compound  symmetry  case  theory  remark  result
(100) Au3GeSb surface  P-1, #2  8.5 Å film  r2SCAN meta-GGA  doubtful  E_surf 0.52 J m⁻²
Au-In-Sn compound Au3In2Sn  P2_1/m, #11  (010)-oriented surface, 3.8 Å film  MS-B86bl  -  workfunction 4.05 eV
InSnBi  -  (100) film, about 9 Å thick, with Au for the outermost In  r2SCAN meta-GGA  -  workfunction 4.35 eV
(11-20) HfNbCSn surface  P-3m1, #164  4.9 Å film  SG4  -  DOS within ~0.2 eV of E_F 0.710 states/eV per atom
MoOCl3  C2, #5  point defect P_{O}, 1 in 6  rVV10  -  total magnetic moment per cell 5 μB
Al4PAs3  Pm  neutral P vacancy, 32-atom cell  r2SCAN meta-GGA  -  calculated maximum bandgap in the neighbourhood of the Fermi energy 0.686 eV; calculated highest occupied to lowest unoccupied eigenvalue gap 0.262 eV
Ti-Zn compound Ti4Zn  I4/mmm, #139  point defect Ti_{Zn}^{0}, 25-atom cell, Ti-rich  r2SCAN+D3(BJ)  -  E_f 0.78 eV
Ag-Al compound Ag5Al  Cm, #8  point defect Si_{Al}, 1 in 6  r2SCAN meta-GGA  -  lattice parameter a 10.61 angstrom; b-axis length 2.912 angstrom; lattice constant c 6.809 angstrom; mean dopant–neighbour distance over the 12 closest atoms 2.849 angstrom; volume change per atom -0.136 %
KMnCl3  P4/mbm  -  BEEF-vdW  not the ground state  calculated band-gap energy 1.45 eV
MgIn2Po4  I-42m  (101) surface, 17.1 Å film  HSE06 hybrid DFT  -  E_surf 0.29 J m⁻²
Fe-Ni compound FeNi2  P-3m1, #164  point defect Fe_{Ni}^{0}, 27-atom cell, Fe-rich  GGA-PBEsol  -  E_f 0.10 eV
(001) Sr2NF surface  Fd-3m, #227  13.2 Å film  vdW-DF2  -  ionization potential 3.04 eV
CdPb3SSe3  Imm2, #44  -  SCAN  doubtful: it includes the strain energy of another functional's geometry  enthalpy of formation -0.55 eV per atom
Li2Al2Se3S  C2  -  PBEsol0  -  calculated band-gap energy 4.63 eV
CuBaSi2O6  I4/mmm, #139  point defect Va_{Si}^{0}, 40-atom cell  HSE06 hybrid DFT  -  calculated maximum bandgap in the neighbourhood of the Fermi energy 2.119 eV; calculated highest occupied to lowest unoccupied eigenvalue gap 0.425 eV; total magnetic moment per cell 0.000 μB; maximum site-projected spin moment 0.014 μB
AgHg2AlSe4 (silver mercury aluminum selenide)  I-42m, #121  (100)-oriented surface, 9.0 Å film  PBEsol+D3  doubtful: it includes the strain energy of another functional's geometry  E_surf 0.58 J m⁻²